amorphous In-Ga-Zn oxide (In:Ga:Zn = 2:3:1), O atom (bonded to 1 In and 2 Ga; to 1 In, 2 Ga and 1 Zn without the defect; 2.37 Å from the defect) at an O vacancy (charge +2; the missing O was bonded to 1 In and 2 Ga; nearest metals Ga at 2.0 Å, In at 2.0 Å, Ga at 3.0 Å, Ga at 3.1 Å and Ga at 3.5 Å) by DFT (r2SCAN) (remark: not checked against measurements; a learned potential made the glass; without the cell's charged background, about 0.2 eV higher per unit of positive charge; with the core hole its sign may differ) => initial-state oxygen 1s core-electron binding energy minus its mean value in the film without defects 0.45 eV, O 1s binding energy shift in the initial-state approximation, relative to the same atom without the defect -0.04 eV